DFT results

Q: What does Boltzmann equation in r²SCAN, with V's mass set to 157 give for Ca5VO6 [C2/m] (temperature: 300, mass of: V, mass: 157.0) (remark: without scattering by spins)?
A: The directionally averaged κ_L at 300 K from the r2SCAN phonon BTE with one element's mass altered is 10.53 W/(m·K), the lattice thermal conductivity along the most conductive direction at 300 K (BTE, r2SCAN, atomic mass of one element changed) is 11.53 W/(m·K), the smallest principal component of the lattice thermal conductivity tensor at 300 K from the Boltzmann transport equation with r²SCAN and a modified mass for one element is 9.19 W/(m·K), the lattice thermal conductivity anisotropy κ_max/κ_min at 300 K with one element's mass changed (BTE, r2SCAN) is 1.25, the κ_lat (avg., isotopically pure, 300 K, r2SCAN-BTE, mass of one element modified) is 10.66 W/(m·K) and the lattice thermal conductivity along the a axis at 300 K from the Boltzmann transport equation in r2SCAN with the atomic mass of one element changed is 10.88 W/(m·K).

Q: What does Boltzmann equation in r²SCAN+rVV10, with Cl's mass set to 40 give for Sr2PCl [R-3m] (temperature: 300, mass of: Cl, mass: 40.0)?
A: The directionally averaged κ_L at 300 K from the r2SCAN phonon BTE with one element's mass altered is 2.73 W/(m·K), the lattice thermal conductivity along the most conductive direction at 300 K (BTE, r2SCAN, atomic mass of one element changed) is 3.29 W/(m·K), the smallest principal component of the lattice thermal conductivity tensor at 300 K from the Boltzmann transport equation with r²SCAN and a modified mass for one element is 1.62 W/(m·K), the lattice thermal conductivity anisotropy κ_max/κ_min at 300 K with one element's mass changed (BTE, r2SCAN) is 2.03, the κ_lat (avg., isotopically pure, 300 K, r2SCAN-BTE, mass of one element modified) is 2.75 W/(m·K) and the mean phonon Γ/ω at 300 K (r2SCAN BTE, atomic mass of one species altered) is 2.35 %.

Q: What does Boltzmann equation in r²SCAN+rVV10, with Cu's mass set to 107.9 give for CuGa2AsSe2 [I-4m2] (temperature: 300, mass of: Cu, mass: 107.9)?
A: The directionally averaged κ_L at 300 K from the r2SCAN phonon BTE with one element's mass altered is 7.39 W/(m·K), the lattice thermal conductivity along the most conductive direction at 300 K (BTE, r2SCAN, atomic mass of one element changed) is 8.67 W/(m·K), the smallest principal component of the lattice thermal conductivity tensor at 300 K from the Boltzmann transport equation with r²SCAN and a modified mass for one element is 4.84 W/(m·K), the lattice thermal conductivity anisotropy κ_max/κ_min at 300 K with one element's mass changed (BTE, r2SCAN) is 1.79, the κ_lat (avg., isotopically pure, 300 K, r2SCAN-BTE, mass of one element modified) is 7.49 W/(m·K) and the mean phonon Γ/ω at 300 K (r2SCAN BTE, atomic mass of one species altered) is 1.80 %.

Q: What does Boltzmann equation in r²SCAN+rVV10, with S's mass set to 79 give for orthorhombic PdS2 (temperature: 300, mass of: S, mass: 79.0)?
A: The directionally averaged κ_L at 300 K from the r2SCAN phonon BTE with one element's mass altered is 16.36 W/(m·K), the lattice thermal conductivity along the most conductive direction at 300 K (BTE, r2SCAN, atomic mass of one element changed) is 26.09 W/(m·K), the smallest principal component of the lattice thermal conductivity tensor at 300 K from the Boltzmann transport equation with r²SCAN and a modified mass for one element is 1.70 W/(m·K), the lattice thermal conductivity anisotropy κ_max/κ_min at 300 K with one element's mass changed (BTE, r2SCAN) is 15.35, the κ_lat (avg., isotopically pure, 300 K, r2SCAN-BTE, mass of one element modified) is 16.76 W/(m·K) and the mean phonon Γ/ω at 300 K (r2SCAN BTE, atomic mass of one species altered) is 0.64 %.

Task: estimate the Boltzmann equation in r²SCAN+rVV10, with Al's mass set to 69.7 result for Al2SnTe [I-42d] (temperature: 300, mass of: Al, mass: 69.7).
Answer: directionally averaged κ_L at 300 K from the r2SCAN phonon BTE with one element's mass altered 12.44 W/(m·K), lattice thermal conductivity along the most conductive direction at 300 K (BTE, r2SCAN, atomic mass of one element changed) 12.97 W/(m·K), smallest principal component of the lattice thermal conductivity tensor at 300 K from the Boltzmann transport equation with r²SCAN and a modified mass for one element 11.37 W/(m·K), lattice thermal conductivity anisotropy κ_max/κ_min at 300 K with one element's mass changed (BTE, r2SCAN) 1.14, κ_lat (avg., isotopically pure, 300 K, r2SCAN-BTE, mass of one element modified) 12.65 W/(m·K) and mean phonon Γ/ω at 300 K (r2SCAN BTE, atomic mass of one species altered) 0.82 %

Task: estimate the Boltzmann equation in r²SCAN, with Ag's mass set to 197 result for Na2AgSb [Cmcm] (temperature: 300, mass of: Ag, mass: 197.0).
Answer: directionally averaged κ_L at 300 K from the r2SCAN phonon BTE with one element's mass altered 1.10 W/(m·K), lattice thermal conductivity along the most conductive direction at 300 K (BTE, r2SCAN, atomic mass of one element changed) 1.38 W/(m·K), smallest principal component of the lattice thermal conductivity tensor at 300 K from the Boltzmann transport equation with r²SCAN and a modified mass for one element 0.92 W/(m·K), lattice thermal conductivity anisotropy κ_max/κ_min at 300 K with one element's mass changed (BTE, r2SCAN) 1.50, κ_lat (avg., isotopically pure, 300 K, r2SCAN-BTE, mass of one element modified) 1.10 W/(m·K) and mean phonon Γ/ω at 300 K (r2SCAN BTE, atomic mass of one species altered) 4.24 %

Task: estimate the Boltzmann equation in r²SCAN, with Cd's mass set to 65.4 result for Cu6CdFe2Sn3S12 [I-4] (temperature: 300, mass of: Cd, mass: 65.4) (remark: without scattering by spins).
Answer: directionally averaged κ_L at 300 K from the r2SCAN phonon BTE with one element's mass altered 6.08 W/(m·K), lattice thermal conductivity along the most conductive direction at 300 K (BTE, r2SCAN, atomic mass of one element changed) 6.43 W/(m·K), smallest principal component of the lattice thermal conductivity tensor at 300 K from the Boltzmann transport equation with r²SCAN and a modified mass for one element 5.36 W/(m·K), lattice thermal conductivity anisotropy κ_max/κ_min at 300 K with one element's mass changed (BTE, r2SCAN) 1.20, κ_lat (avg., isotopically pure, 300 K, r2SCAN-BTE, mass of one element modified) 6.12 W/(m·K) and lattice thermal conductivity along the a axis at 300 K from the Boltzmann transport equation in r2SCAN with the atomic mass of one element changed 6.43 W/(m·K)

Task: estimate the Boltzmann equation in r²SCAN, with Cr's mass set to 115 result for In3CrO6 [R-3] (temperature: 300, grain: 20, mass of: Cr, mass: 115.0) (remark: without scattering by spins).
Answer: directionally averaged κ_L at 300 K from the r2SCAN phonon BTE with one element's mass altered 14.75 W/(m·K), lattice thermal conductivity along the most conductive direction at 300 K (BTE, r2SCAN, atomic mass of one element changed) 15.52 W/(m·K), smallest principal component of the lattice thermal conductivity tensor at 300 K from the Boltzmann transport equation with r²SCAN and a modified mass for one element 13.19 W/(m·K), lattice thermal conductivity anisotropy κ_max/κ_min at 300 K with one element's mass changed (BTE, r2SCAN) 1.18, κ_lat (avg., isotopically pure, 300 K, r2SCAN-BTE, mass of one element modified) 14.77 W/(m·K) and lattice thermal conductivity along the a axis at 300 K from the Boltzmann transport equation in r2SCAN with the atomic mass of one element changed 15.52 W/(m·K)

Q: What does Boltzmann equation in r²SCAN, with Cd's mass set to 65.4 give for Mg3CdO4 [Cm] (temperature: 300, mass of: Cd, mass: 65.4)?
A: The directionally averaged κ_L at 300 K from the r2SCAN phonon BTE with one element's mass altered is 23.72 W/(m·K), the lattice thermal conductivity along the most conductive direction at 300 K (BTE, r2SCAN, atomic mass of one element changed) is 29.98 W/(m·K), the smallest principal component of the lattice thermal conductivity tensor at 300 K from the Boltzmann transport equation with r²SCAN and a modified mass for one element is 19.91 W/(m·K), the lattice thermal conductivity anisotropy κ_max/κ_min at 300 K with one element's mass changed (BTE, r2SCAN) is 1.51, the κ_lat (avg., isotopically pure, 300 K, r2SCAN-BTE, mass of one element modified) is 24.89 W/(m·K) and the mean phonon Γ/ω at 300 K (r2SCAN BTE, atomic mass of one species altered) is 0.70 %.

Task: estimate the Boltzmann equation in r²SCAN, with Ag's mass set to 24.3 result for AgMg2GaTe4 [I-42m] (temperature: 300, mass of: Ag, mass: 24.3).
Answer: directionally averaged κ_L at 300 K from the r2SCAN phonon BTE with one element's mass altered 6.05 W/(m·K), lattice thermal conductivity along the most conductive direction at 300 K (BTE, r2SCAN, atomic mass of one element changed) 6.06 W/(m·K), smallest principal component of the lattice thermal conductivity tensor at 300 K from the Boltzmann transport equation with r²SCAN and a modified mass for one element 6.04 W/(m·K), lattice thermal conductivity anisotropy κ_max/κ_min at 300 K with one element's mass changed (BTE, r2SCAN) 1.00, κ_lat (avg., isotopically pure, 300 K, r2SCAN-BTE, mass of one element modified) 6.18 W/(m·K) and mean phonon Γ/ω at 300 K (r2SCAN BTE, atomic mass of one species altered) 2.30 %

Task: estimate the Boltzmann equation in r²SCAN, with S's mass set to 79 result for Cu2SiTe2S [Cmc21] (temperature: 300, mass of: S, mass: 79.0).
Answer: directionally averaged κ_L at 300 K from the r2SCAN phonon BTE with one element's mass altered 4.40 W/(m·K), lattice thermal conductivity along the most conductive direction at 300 K (BTE, r2SCAN, atomic mass of one element changed) 4.59 W/(m·K), smallest principal component of the lattice thermal conductivity tensor at 300 K from the Boltzmann transport equation with r²SCAN and a modified mass for one element 4.23 W/(m·K), lattice thermal conductivity anisotropy κ_max/κ_min at 300 K with one element's mass changed (BTE, r2SCAN) 1.09, κ_lat (avg., isotopically pure, 300 K, r2SCAN-BTE, mass of one element modified) 4.46 W/(m·K) and mean phonon Γ/ω at 300 K (r2SCAN BTE, atomic mass of one species altered) 1.86 %

Task: estimate the Boltzmann equation in r²SCAN+rVV10, with Ba's mass set to 40.1 result for Ba3In2P4 [C2/c] (temperature: 300, mass of: Ba, mass: 40.1).
Answer: directionally averaged κ_L at 300 K from the r2SCAN phonon BTE with one element's mass altered 1.99 W/(m·K), lattice thermal conductivity along the most conductive direction at 300 K (BTE, r2SCAN, atomic mass of one element changed) 2.20 W/(m·K), smallest principal component of the lattice thermal conductivity tensor at 300 K from the Boltzmann transport equation with r²SCAN and a modified mass for one element 1.70 W/(m·K), lattice thermal conductivity anisotropy κ_max/κ_min at 300 K with one element's mass changed (BTE, r2SCAN) 1.30, κ_lat (avg., isotopically pure, 300 K, r2SCAN-BTE, mass of one element modified) 2.00 W/(m·K) and mean phonon Γ/ω at 300 K (r2SCAN BTE, atomic mass of one species altered) 2.10 %

Task: estimate the Boltzmann equation in r²SCAN, with Ag's mass set to 63.5 result for AgZn2InSe4 [I-42m] (temperature: 300, mass of: Ag, mass: 63.5).
Answer: directionally averaged κ_L at 300 K from the r2SCAN phonon BTE with one element's mass altered 3.42 W/(m·K), lattice thermal conductivity along the most conductive direction at 300 K (BTE, r2SCAN, atomic mass of one element changed) 3.52 W/(m·K), smallest principal component of the lattice thermal conductivity tensor at 300 K from the Boltzmann transport equation with r²SCAN and a modified mass for one element 3.23 W/(m·K), lattice thermal conductivity anisotropy κ_max/κ_min at 300 K with one element's mass changed (BTE, r2SCAN) 1.09, κ_lat (avg., isotopically pure, 300 K, r2SCAN-BTE, mass of one element modified) 3.45 W/(m·K) and mean phonon Γ/ω at 300 K (r2SCAN BTE, atomic mass of one species altered) 2.53 %

Q: What does Boltzmann equation in r²SCAN, with Th's mass set to 88.9 give for beta-ThSiO4 (temperature: 300, mass of: Th, mass: 88.9)?
A: The directionally averaged κ_L at 300 K from the r2SCAN phonon BTE with one element's mass altered is 4.53 W/(m·K), the lattice thermal conductivity along the most conductive direction at 300 K (BTE, r2SCAN, atomic mass of one element changed) is 5.18 W/(m·K), the smallest principal component of the lattice thermal conductivity tensor at 300 K from the Boltzmann transport equation with r²SCAN and a modified mass for one element is 4.18 W/(m·K), the lattice thermal conductivity anisotropy κ_max/κ_min at 300 K with one element's mass changed (BTE, r2SCAN) is 1.24, the κ_lat (avg., isotopically pure, 300 K, r2SCAN-BTE, mass of one element modified) is 4.55 W/(m·K) and the mean phonon Γ/ω at 300 K (r2SCAN BTE, atomic mass of one species altered) is 1.70 %.

Task: estimate the Boltzmann equation in r²SCAN, with Li's mass set to 35 result for Li2CeAs2 [P-3m1] (temperature: 300, mass of: Li, mass: 35.0).
Answer: directionally averaged κ_L at 300 K from the r2SCAN phonon BTE with one element's mass altered 6.33 W/(m·K), lattice thermal conductivity along the most conductive direction at 300 K (BTE, r2SCAN, atomic mass of one element changed) 7.23 W/(m·K), smallest principal component of the lattice thermal conductivity tensor at 300 K from the Boltzmann transport equation with r²SCAN and a modified mass for one element 4.52 W/(m·K), lattice thermal conductivity anisotropy κ_max/κ_min at 300 K with one element's mass changed (BTE, r2SCAN) 1.60, κ_lat (avg., isotopically pure, 300 K, r2SCAN-BTE, mass of one element modified) 6.76 W/(m·K) and mean phonon Γ/ω at 300 K (r2SCAN BTE, atomic mass of one species altered) 0.79 %

Q: What does Boltzmann equation in r²SCAN+rVV10, with Li's mass set to 108 give for LiMn3I8 [R-3m] (temperature: 300, mass of: Li, mass: 108.0) (remark: without scattering by electrons or spins; metallic, and in good metals electrons carry most of the heat; the lattice part leaves out scattering by electrons, so may be too high)?
A: The directionally averaged κ_L at 300 K from the r2SCAN phonon BTE with one element's mass altered is 0.84 W/(m·K), the lattice thermal conductivity along the most conductive direction at 300 K (BTE, r2SCAN, atomic mass of one element changed) is 1.08 W/(m·K), the smallest principal component of the lattice thermal conductivity tensor at 300 K from the Boltzmann transport equation with r²SCAN and a modified mass for one element is 0.37 W/(m·K), the lattice thermal conductivity anisotropy κ_max/κ_min at 300 K with one element's mass changed (BTE, r2SCAN) is 2.90, the κ_lat (avg., isotopically pure, 300 K, r2SCAN-BTE, mass of one element modified) is 0.85 W/(m·K) and the lattice thermal conductivity along the a axis at 300 K from the Boltzmann transport equation in r2SCAN with the atomic mass of one element changed is 1.08 W/(m·K).